First-principles data

Within r²SCAN+rVV10, Tl2BiAsTe4 (P2/m, monoclinic) is found to have a thallium 6s occupation number per atom of 1.9, a normalized first moment of the occupied Tl 6s projected density of states about the VBM of -5.30 eV, a thallium 6p occupation number per atom of 1.2, a bismuth 6s occupation number per atom of 2.0, a normalized first moment of the occupied Bi 6s projected density of states about the VBM of -10.90 eV and a bismuth 6p occupation number per atom of 2.6.
Pb4AlSb3O13 (R3m) was studied in r²SCAN, where its lead 6s occupation number per atom equals 1.8, its normalized first moment of the occupied Pb 6s projected density of states about the VBM equals -5.48 eV, its lead 6p occupation number per atom equals 1.0, its normalized first moment of the occupied Pb 6p projected density of states about the VBM equals -3.20 eV, its aluminum 3p occupation number per atom equals 0.7 and its normalized first moment of the occupied Al 3p projected density of states about the VBM equals -3.92 eV.